Within HISS, the (V<sub>Si</sub>–As<sub>Si</sub>) defect complex in 4H-SiC (space group P6<sub>3</sub>mc) (hk configuration on the Si sublattice, M = 2 μB (q = +1) and 3 μB (q = 0), metastable geometry in the +1 charge state) (remark: the same atoms are lower as another defect; may be a broken-symmetry spin state; the spin is unsure; such values missed their lab check) is found to have a photon energy of vertical emission on electron capture at charge +1, if radiative of 2.19 eV, a vertical defect-to-conduction-band transition energy, initial charge 0 of 2.87 eV, a vertical transition energy for radiative hole capture, initial charge state 0 of 0.81 eV and an E<sub>abs</sub> for hole photoemission to the valence band from q = +1 (vertical) of 1.49 eV.
The (Zr<sub>Hf</sub>–La<sub>Hf</sub>) defect complex in monoclinic HfO<sub>2</sub> (space group P2<sub>1</sub>/c) (net magnetization 2 μB (q = +1), 1 μB (q = 0)) was studied in DD-r²SCAN (remark: such values missed their lab check), where its photon energy of vertical emission on electron capture at charge +1, if radiative equals 4.37 eV.